First-principles data

Crystal  Symmetry  System  Functional  Remark  Calculated band gap [eV]
ordered Mg0.5Zn0.5Se  P-6m2, hexagonal  -  HSE06  -  1.00
K4AuCuP2  C2/m, monoclinic  -  HSE06  -  1.70
NaLiZnTe2  P3m1, trigonal  (11-20) surface plane, 13.3 Å slab  HSE06  -  2.43
CdHg2Te3  Cmc2_1, orthorhombic  -  HSE06  -  0.48
ZrSnO4  I-4m2, tetragonal  -  HSE06  -  5.04
KCN  Pmmn  -  r2SCAN  -  5.68
MgLuAlO4  R3m, rhombohedral  (11-20) surface plane, 5.0 Å slab  BEEF-vdW  -  2.87
BaAuIn2Si  I4mm  (100) surface, 4.6 Å film  r2SCAN  -  0.00
SrLaZn2Si2  P-3m1, trigonal  (11-20) surface plane, 8.4 Å slab  HSE06  -  0.00
Sr4Cu2Al3  C2/m  (110) surface, 15.5 Å film  HSE06  -  0.00
AuSn2Sb  R-3m, rhombohedral  -  HISS  -  0.00
NaCuF3  Pnma, orthorhombic  (001) surface plane, 8.1 Å slab  SOGGA  doubtful: the cells may differ in a second way, such as a distortion that only some of them made, so their differences needn't come from the stated change  0.00
LaScPt2O8  P-1, triclinic  -  PBEsol  -  0.00
KAsSeO6  P312, trigonal  (11-20) surface plane, 4.8 Å slab  HSE06  -  4.77
Ta2WB2  P4/mbm, tetragonal  (100) surface plane, 12.1 Å slab  HSE06  -  0.00
Au2Ag7  P-62m  (10-10) surface, 6.9 Å film  r2SCAN+SOC  -  0.00
Co2PtNi2  I4/mmm, tetragonal  -  r2SCAN  -  0.00
Heusler MnCu2In  -  (110) surface plane, 4.3 Å slab  r2SCAN+rVV10  -  0.00
Au4In  I4/m, tetragonal  -  r2SCAN+D3(BJ)  -  0.00
V11Mo  Immm, orthorhombic  (001) surface plane, 6.3 Å slab  HSE06  -  0.00
IrCo2Pt  R-3m  -  HSE06  -  0.00
BaMg3  Fm-3m, cubic  (110) surface plane, 11.0 Å slab  N12-SX  -  0.00
HfIrCoIn  F-43m, cubic  (110) surface plane, 9.0 Å slab  PBEsol+DMFT  -  0.00
CaZn4Al2  I4/mmm, tetragonal  (101) surface plane, 4.1 Å slab  HSE06  -  0.00